{"compound": "RhPtAs(111) surface", "space_group": "Fm-3m", "method": "r2SCAN+rVV10", "work function [eV]": 4.8}
{"compound": "Ga7SiCN7", "space_group": "R3m", "method": "r²SCAN", "net magnetization [μB per atom]": 0.0}
{"compound": "Hf2Zn2GeSi", "space_group": "C2/m", "method": "r²SCAN", "volumetric mass density [g/cm3]": 9.87, "E_hull (compound itself excluded from the hull) [meV/atom]": 34, "cohesive energy [eV per atom]": 4.52, "electronic DOS g(EF) [per eV per atom]": 0.35}
{"compound": "m-gallium telluride(20-1) surface", "method": "r2SCAN+rVV10", "surface energy [J/m2]": 0.1}
{"compound": "TiTa11WSi3B14", "space_group": "Pmmn", "method": "r²SCAN", "shear modulus G [GPa]": 221, "Young's modulus [GPa]": 527}
{"compound": "LiCuO(110) surface", "space_group": "I4/mmm", "method": "PBEsol", "ionization potential [eV]": 3.9}
{"compound": "BiOSe", "space_group": "I4/mmm", "method": "DD-r2SCANH with spin-orbit coupling", "DD-r2SCANH minimum direct gap minus fundamental gap [eV]": 0.08}
{"compound": "MnSi2 (manganese disilicide)", "space_group": "Fddd", "method": "r²SCAN", "mean atomic volume [Å³ per atom]": 12}
{"compound": "hexagonal InGaO3", "method": "G0W0@r2SCAN (with r2SCAN's spin-orbit coupling added)", "theoretical offset of the smallest direct gap above the band gap in G0W0 with SOC [eV]": 0.29}
{"compound": "Tb6N5", "space_group": "P-3m1", "system": "spin polarization neglected", "method": "r²SCAN", "mean atomic volume [Å³ per atom]": 17}
{"compound": "TlCl", "space_group": "Pm-3m", "experiment": "density 7 g/cm³ (cubic, 293 K), cohesive energy 2.6 eV per atom", "method": "r2SCAN+rVV10", "volumetric mass density [g/cm3]": 7.28, "E_hull (compound itself excluded from the hull) [meV/atom]": -227, "cohesive energy [eV per atom]": 3.03}
{"compound": "Ba4CuScHf2O9Te", "space_group": "P4/nmm", "method": "r²SCAN", "volumetric mass density [g/cm3]": 7.16, "cohesive energy [eV per atom]": 6.32}
{"compound": "BaLa6Al2ThN6", "space_group": "Amm2", "method": "r²SCAN", "bulk elastic modulus [GPa]": 79}
{"compound": "V16N17", "space_group": "P-6m2", "method": "r²SCAN", "mean atomic volume [Å³ per atom]": 8}
{"compound": "LaInTi2Sb2O12", "space_group": "P2/c", "method": "r²SCAN", "mean atomic volume [Å³ per atom]": 13}
{"compound": "Zr3Sb", "space_group": "I-4", "method": "r²SCAN", "net magnetization [μB per atom]": 0.0}
{"compound": "AuIn11Si12Se36", "space_group": "P1", "method": "HSE06+D3", "formation energy per atom [eV per atom]": -0.6}
{"compound": "LiCu2PSe4(112) surface", "space_group": "I-4", "method": "r2SCAN+rVV10", "surface energy [J/m2]": 0.5}
{"compound": "La4NiN2(001) surface", "space_group": "Cmcm", "method": "r²SCAN", "surface energy [J/m2]": 0.8}
{"compound": "Ni3GaSi5", "space_group": "Imm2", "method": "r²SCAN", "net magnetization [μB per atom]": 0.0}
{"compound": "BiCu4AsI4", "space_group": "R3m", "method": "HSE06+D3", "net magnetization [μB per atom]": 0.0}
{"compound": "Ca2Pd12AgTl", "space_group": "Cmme", "method": "BEEF-vdW", "net magnetization [μB per atom]": 0.0}
{"compound": "TaW4C5", "space_group": "Amm2", "method": "r²SCAN", "net magnetization [μB per atom]": 0.0}
{"compound": "Ni3Ga2Al(001) surface", "space_group": "P1", "method": "r²SCAN", "H adsorption energy (r2SCAN) [eV]": -0.20}
{"compound": "BaMgSi4O10", "space_group": "P4/ncc", "method": "r²SCAN", "net magnetization [μB per atom]": 0.0}
{"compound": "WC-type ZrSe", "space_group": "P-6m2", "method": "r²SCAN", "net magnetization [μB per atom]": 0.0}
{"compound": "NaBC", "space_group": "Cmce", "method": "G0W0@r2SCAN", "theoretical min. direct gap (G0W0, incl. SOC) [eV]": 1.74, "theoretical offset of the smallest direct gap above the band gap in G0W0 with SOC [eV]": 0.50}
{"compound": "TiNiSi-type MnNiSi", "method": "r²SCAN", "bulk elastic modulus [GPa]": 157}
{"compound": "AgHgRu2O7", "space_group": "Imma", "system": "neutral O vacancy, O-rich", "method": "r²SCAN", "defect formation enthalpy ΔHf [eV]": 0.9}
{"compound": "TiFeSn", "space_group": "F-43m", "system": "elements: metals", "method": "r²SCAN", "E_form of the lowest-energy stoichiometric antisite pair [eV]": 2.14}
{"compound": "Mn2AsTe", "space_group": "I-42d", "method": "r²SCAN", "volumetric mass density [g/cm3]": 4.73, "E_hull (compound itself excluded from the hull) [meV/atom]": 204, "cohesive energy [eV per atom]": 3.22, "electronic DOS g(EF) [per eV per atom]": 0.29}
{"compound": "GdPaSn2V8O28", "space_group": "P-1", "method": "HSE06", "theoretical energy gap [eV]": 4.2}